Simulation summary

Compound & Case & Method & Remark & Result \\
\hline
interstitial nitrogen in a stack of amorphous Al2O3 sandwiched between Mo(110) electrodes & 1.3 angstrom from the electrode's outer atomic plane at interface no. 1, 8.9×10¹³ per square centimetre & LAK & one site in one model; unstable Bader basins & defect-induced gain in Bader electrons of the electrode -1.07; Bader charge on N -2.02 e \\
H_i in a stack of amorphous Al2O3 between W(110) electrodes at 6.2 excess O per square nanometre & 1.2 angstrom from the electrode's outer atomic plane at interface no. 1, 8.8×10¹³ per square centimetre & DFT-PBEsol & one site in one model & defect-induced gain in Bader electrons of the electrode -0.37; Bader charge on H -0.40 e \\
Cl on O's site in a stack of monoclinic HfO2(001) between TaN(001) electrodes & 2.2 Å from the electrode's outer plane at interface 1, at a site bonded to 2 Hf + 1 Ta, 7.5×10¹³ per cm² & LAK & one site in one model & defect-induced gain in Bader electrons of the electrode 0.24; Bader charge on Cl -0.79 e \\
interstitial H in a TiN(111)/m-HfO2(001)/TiN(111) stack & 0.9 angstrom from the electrode's outer atomic plane at interface no. 1, 6.3×10¹³ per square centimetre & DFT (r2SCAN) & one site in one model & defect-induced gain in Bader electrons of the electrode -0.52; distance from the H atom to its nearest bonded neighbour, Ti 1.95 Å; Bader charge on H -0.70 e \\
interstitial oxygen in a stack of amorphous HfO2 sandwiched between Pt(111) electrodes & 9.3 Å from the outermost electrode plane at interface 2, in a-HfO2, 9.9×10¹³ cm⁻² & DFT (r2SCAN) & one site in one model; the defect moves or rebonds away from this site; includes another atom's leaving its site & defect-induced gain in Bader electrons of the electrode -0.90; Bader charge on O -1.35 e; distance from the O atom to its nearest bonded neighbour, Hf 2.05 Å \\
Cl on O's site in a stack of orthorhombic Hf0.5Zr0.5O2 between W(001) electrodes with 6.0 more O per nm² & 1.5 Å from the outermost electrode layer at interface 1, site with 1 W + 2 Zr nearest neighbours, areal density 7.5×10¹³ cm⁻² & DFT (r2SCAN) & one site in one model; the defect moves or rebonds away from this site & defect-induced gain in Bader electrons of the electrode 0.44; distance from the Cl atom to its nearest bonded neighbour, W 2.44 Å; Bader charge on Cl -0.72 e \\
Nb replacing Si in the Ru(0001) / a-SiO2 / Ru(0001) stack with 1.1 O atoms per nm² in excess & 2.5 Å from the outermost electrode plane at interface 1, site bonded to 4 O, 10.5×10¹³ cm⁻² & DFT (r2SCAN) & one site in one model & defect-induced gain in Bader electrons of the electrode 0.38; distance from the Nb atom to its nearest bonded neighbour, O 1.8 Å; Bader charge on Nb 2.57 e \\
F on O's site in a stack of amorphous HfO2 and amorphous SiO2 between TiN(001) electrodes with 1.7 more O per nm² & 2.1 Å from the electrode's outer plane at interface 2 (with the amorphous SiO2), at a site bonded to 1 Si + 1 Ti, 8.6×10¹³ per cm² & hybrid DFT (HSE06) & one site in one model & defect-induced gain in Bader electrons of the electrode 0.46; Bader charge on F -0.89 e \\
H_i in a stack of amorphous SiO2 between Mo(110) electrodes at 1.8 excess O per square nanometre & 4.9 Å from the outermost electrode plane at interface 1, in a-SiO2, 8.9×10¹³ cm⁻² & DFT (r2SCAN) & one site in one model & defect-induced gain in Bader electrons of the electrode -0.26; Bader charge on H 0.65 e; distance from the H atom to its nearest bonded neighbour, O 0.970 Å \\
interstitial Cl in a stack of orthorhombic Hf0.5Zr0.5O2 between TiN(111) electrodes with 5.6 more O per nm² & 1.5 angstrom from the electrode's outer atomic plane at interface no. 1, 6.3×10¹³ per square centimetre & hybrid DFT (HSE06) & one site in one model; the defect moves or rebonds away from this site; run without spin & defect-induced gain in Bader electrons of the electrode 0.50; Bader charge on Cl -0.83 e \\
V_O in TiN(001)/a-SiO2/TiN(001) with 1.7 additional O/nm² & amorphous SiO2 region, 3.9 Å away from the last atomic plane of the electrode at interface 1, bonded to 2×Si, 8.6×10¹³ cm⁻² & DFT (r2SCAN) & one site in one model & defect-induced gain in Bader electrons of the electrode 0.02; shortest Si-Si distance across the vacancy 2.46 Å \\
oxygen vacancy defect in an amorphous Al2O3 capacitor with top and bottom Ru(0001) electrodes & 2.1 Å from the outermost electrode layer at interface 1, site with 2 Al + 1 Ru nearest neighbours, areal density 10.5×10¹³ cm⁻² & hybrid DFT (HSE06) & one site in one model; run without spin & defect-induced gain in Bader electrons of the electrode 1.16 \\
Al_Hf in a stack of (001)-oriented m-HfO2 between (001)-oriented TaC electrodes & 2.2 Å from the outermost electrode layer at interface 1, site with 1 C + 5 O nearest neighbours, areal density 7.5×10¹³ cm⁻² & DFT (r2SCAN) & one site in one model & defect-induced gain in Bader electrons of the electrode -0.23; distance from the Al atom to its nearest bonded neighbour, O 1.81 Å; Bader charge on Al 2.55 e \\
O vacancy in a sandwich of monoclinic HfO2(010) between W(110) electrodes & interface 1, m-HfO2 side, 4.2 Å from the electrode's surface plane, site bonded to 3 Hf, 9.4×10¹³ /cm² & hybrid DFT (HSE06) & one site in one model & defect-induced gain in Bader electrons of the electrode 0.40; shortest Hf-Hf distance across the vacancy 3.81 Å \\
H_O substitution in the TiN(001)/amorphous Al2O3/TiN(001) sandwich containing 5.2 extra O per nm² & 1.8 Å from the outermost electrode layer at interface 1, site with 2 Al + 1 Ti nearest neighbours, areal density 8.6×10¹³ cm⁻² & DFT-PBEsol & one site in one model & defect-induced gain in Bader electrons of the electrode 0.40; Bader charge on H -0.70 e \\
O site occupied by N in a stack of amorphous SiO2 between two W(110) contacts with an extra 1.8 O per nm² & 1.3 Å from the outermost electrode layer at interface 1, site with 1 Si + 2 W nearest neighbours, areal density 8.8×10¹³ cm⁻² & hybrid DFT (HSE06) & one site in one model & defect-induced gain in Bader electrons of the electrode -0.39; Bader charge on N -1.84 e \\
oxygen vacancy in a stack of (001)-oriented monoclinic HfO2 between two Ti3AlC(001) electrodes & 2.0 Å from the outermost electrode layer at interface 2, site with 1 Al + 2 Hf nearest neighbours, areal density 7.5×10¹³ cm⁻² & DFT (r2SCAN) & one site in one model & defect-induced gain in Bader electrons of the electrode 0.63; shortest distance d(Al–Hf) across the vacancy site 3.17 Å \\
an O vacancy in a stack of amorphous ZrO2 between TiN(001) electrodes with 5.2 more O per nm² & 3.9 Å from the electrode's outer plane at interface 2, in the amorphous ZrO2, at a site bonded to 3 Zr, 8.6×10¹³ per cm² & LAK & one site in one model; the defect moves or rebonds away from this site; includes another atom's leaving its site & defect-induced gain in Bader electrons of the electrode 0.71 \\
Si on Hf's site in a stack of monoclinic HfO2(010) between Mo(110) electrodes with 5.6 more O per nm² & 3.1 Å from the electrode's outer plane at interface 1, in the monoclinic HfO2, at a site bonded to 7 O, 9.4×10¹³ per cm² & DFT-PBEsol & one site in one model; includes another atom's leaving its site & defect-induced gain in Bader electrons of the electrode -0.10; Bader charge on Si 3.18 e \\
O vacancy in a stack of amorphous Ta2O5 sandwiched between TiN(001) electrodes & 2.1 Å from the outermost electrode layer at interface 2, site with 2 Ta + 1 Ti nearest neighbours, areal density 8.6×10¹³ cm⁻² & DFT-PBEsol & one site in one model & defect-induced gain in Bader electrons of the electrode 0.39 \\